First-principles data

[HSE06 on r2SCAN geometries] low-density amorphous structure of InGaZnO4 at 4.75 grams per cubic centimetre, Zn atom (bonded to 4 O; 3.54 Å from the defect) at an O vacancy holding one H (charge +1; as H on metal; the missing O was bonded to 2 In, 1 Ga and 1 Zn; nearest metals Zn at 2.1 Å, Ga at 2.2 Å, In at 2.6 Å, In at 2.7 Å and Ga at 3.3 Å) (remark: such values missed their lab check; a learned potential made the glass): ⁶⁷Zn quadrupole coupling C_Q (eQV_zz/h) = 35.3 MHz